First-principles data

formula, space group, theory, volume [Å³ per atom]
GeO6Si2, No. 5, rigid-ion Morse (force field), 14